{"formula": "W2SSe3", "sg": "P3m1, no. 156", "case": "neutral selenium-on-tungsten antisite defect (next to 6 Se), 24-atom cell", "xc": "PBE+D3(BJ)", "remark": "doubtful", "net spin moment of the cell [μB]": 0.348, "largest spin moment on one atom [μB]": 0.074}
{"formula": "HfZrS4(010) surface", "sg": "P21/m, no. 11", "case": "3.8 Å film", "xc": "HSE", "electron affinity [eV]": 4.3}
{"formula": "NaTl-type LiZn", "sg": "Fd-3m", "case": "(111) surface, 3.6 Å film", "xc": "r²SCAN", "work function [eV]": 2.9}
{"formula": "B2 NiAl", "sg": "Pm-3m", "xc": "GGA-PBE", "density of states within about 0.2 eV of the Fermi level [states/eV per atom]": 0.415, "mean Fermi velocity [10⁵ m/s]": 6.976}
{"formula": "beta-plumbic oxide", "sg": "P42/mnm, no. 136", "case": "fluorine-on-oxygen substitution, 1 in 16", "xc": "rSCAN", "theoretical gap between filled and empty levels [eV]": 0.000}
{"formula": "GaAl2N3", "sg": "P-3m1, no. 164", "xc": "GGA-PBE", "lattice constant a [Å]": 2.925, "lattice constant c [Å]": 14.36}
{"formula": "CdZn4S4Te", "sg": "R3m, no. 160", "xc": "PET-OMAD-S+D3(BJ) (machine-learned potential)", "bulk modulus [GPa]": 69}
{"formula": "caesium chloride", "case": "film, in (110) orientation,, about 14 Å thick", "xc": "r2SCAN+D4", "electron affinity [eV]": 0.5}